We ran HSE06 on In2Ga3P3S3 in Pmm2 (remark: doubtful: it includes the strain energy of another functional's geometry) and found that its E_form is -0.57 eV atom⁻¹.
We ran r2SCAN on SnNiCo3Y in P2/m and found that its E_form is -0.20 eV atom⁻¹.
When TiMoSiC3 in P3m1 is calculated with RPA@PBEsol (remark: doubtful: it includes the strain energy of another functional's geometry), the E_form is 0.16 eV atom⁻¹.
We ran LDA on BiSrLi in P6_3/mmc and found that its E_form is -0.92 eV atom⁻¹.
We ran LDA on Tl2YLaTe2S2 in P2/m (remark: doubtful: it includes the strain energy of another functional's geometry) and found that its E_form is -1.19 eV atom⁻¹.
We ran PBEsol+SOC on ZnIn2Zr in I4/mmm (remark: doubtful: it includes the strain energy of another functional's geometry) and found that its E_form is -0.20 eV atom⁻¹.
We ran LAK on AlGaPt2Zr2 in P-6m2 (remark: doubtful: it includes the strain energy of another functional's geometry) and found that its E_form is -1.00 eV atom⁻¹.
When BiZn3Sr3Na3As2 in Imm2 is calculated with PBEsol, the E_form is -0.43 eV atom⁻¹.
We ran PBEsol on InScS2 in P6_3/mmc and found that its E_form is -1.36 eV atom⁻¹.
When ZrTeHCl in R3m is calculated with rVV10, the E_form is -1.14 eV atom⁻¹.
When BaLa2Cu in P4mm is calculated with r2SCAN+SOC, the E_form is 0.03 eV atom⁻¹.
We ran MACE-MPA-0 (machine-learned potential) on Na2SnTeO6 in R-3 and found that its E_form is -1.60 eV atom⁻¹.